Calculated properties

compound, symmetry, case, method, remark, 0 K emission peak width (FWHM) for capture of a CBM electron by the 0 charge state [eV], emission FWHM at 0 K for hole capture in charge state -1 [eV]
zinc-blende SiGe, F-43m, "B on Ge's site next to a vacancy of Ge, an ordered alloy, net spin 1 μB at charge 0 and 0 μB at charge -1", HISS, the same atoms are lower as another defect; the spin is unsure; a lower electronic state was found; such values missed their lab check, 0.13, 0.16